DFT results

1. SnSi2 (space group P2/m), neutral Si vacancy (site 1 of 4), 24-atom cell, Sn-rich: SevenNet-0 (machine-learned potential) E_form 1.2 eV
2. W2ZrHfC4 (space group #12): optB88-vdW DOS near EF (about ±0.4 eV) 0.295 states/eV per atom
3. CuAgLa2 (space group #31), (100) facet, 4.7 Å thick layer: r²SCAN electron work function 2.9 eV
4. CaHSBr (space group P63mc), (11-20) surface, 6.5 Å film: HSE film thickness t from the outermost nuclear positions 4.503 angstrom, smallest interatomic separation 1.343 angstrom